compound & symmetry & system & theory & remark & result \\
\hline
trigonal PbSi$_{2}$ & #156 & point defect V$_{Si}^{×}$ (site 1 of 8), 36-atom host supercell & DFT-PBEsol & - & density of states within about 0.4 eV of the Fermi level 0.235 states/eV per atom \\
orthorhombic AuAg$_{14}$Bi & #38 & point defect O$_{i}^{×}$, 32-atom host supercell & DFT-r2SCAN & - & density of states within about 0.4 eV of the Fermi level 0.275 states/eV per atom \\
monoclinic ordered Hf$_{0.5}$Zr$_{0.5}$S$_{1.75}$Te$_{0.25}$ & #6 & - & DFT (LDA) & - & density of states within about 0.4 eV of the Fermi level 0.156 states/eV per atom \\
hexagonal Laves phase ZrV$_{2}$ & - & point defect Ti$_{V}$ (site 2 of 2), 1 out of 24 & SOGGA & - & density of states within about 0.4 eV of the Fermi level 1.695 states/eV per atom \\
tetragonal PtNi$_{6}$Cu & #123 & - & HISS & - & density of states within about 0.4 eV of the Fermi level 0.300 states/eV per atom; spin polarisation near the Fermi level -37.75 %; largest spin moment on one atom 1.210 μB \\
cubic MnPdNi$_{4}$ & #216 & point defect N$_{i}^{×}$, 24-atom host supercell & DFT-PBEsol & - & density of states within about 0.4 eV of the Fermi level 1.235 states/eV per atom; spin polarisation near the Fermi level -19.30 %; largest spin moment on one atom 3.682 μB \\
Ti$_{4}$C$_{3}$Ge MAX phase & - & point defect In$_{Ge}$, 25% In substitution & DFT (LDA) & - & density of states within about 0.4 eV of the Fermi level 0.291 states/eV per atom \\
trigonal Ti$_{3}$Mn$_{8}$Ga & #156 & point defect Sc$_{Ti}$ (next to 1 Ga, 12 Mn and 3 Ti), 1 out of 9 & DFT-r2SCAN & - & density of states within about 0.4 eV of the Fermi level 1.048 states/eV per atom \\
cubic Sc$_{2}$Ir$_{6}$B & #225 & point defect Y$_{Sc}$, 1 out of 8 & N12 & doubtful & density of states within about 0.4 eV of the Fermi level 0.477 states/eV per atom \\
tetragonal Ca$_{2}$Pd$_{4}$InSb$_{3}$ & #115 & - & r2SCAN+rVV10+SOC & - & density of states within about 0.4 eV of the Fermi level 0.467 states/eV per atom \\
MgZr2Sn & I4/mmm & neutral Mg-on-Sn antisite, 36-atom cell & DFT-PBEsol & - & density of states within about 0.4 eV of the Fermi level 0.753 states/eV per atom \\
Hf3ZrPd2 & P4mm & neutral Zr-on-Hf antisite (next to 5 Hf, 4 Pd and 4 Zr), 24-atom cell & DFT-r2SCAN & - & density of states within about 0.4 eV of the Fermi level 0.639 states/eV per atom \\
MnP-type PtSi & - & point defect Zr$_{Pt}$, 1 out of 16 & BEEF-vdW & - & density of states within about 0.4 eV of the Fermi level 0.315 states/eV per atom \\
tetragonal BaMg$_{2}$LaCo & #123 & point defect V$_{Co}^{×}$, 30-atom host supercell & DFT-PBEsol & - & density of states within about 0.4 eV of the Fermi level 0.776 states/eV per atom \\
tetragonal TiTaSn$_{4}$ & #140 & point defect Bi$_{Ta}$, 1 out of 4 & DFT-PBEsol & - & density of states within about 0.4 eV of the Fermi level 0.673 states/eV per atom \\
Sc2MnGaC & C2/m & - & DFT-PBEsol & - & density of states within about 0.4 eV of the Fermi level 0.454 states/eV per atom \\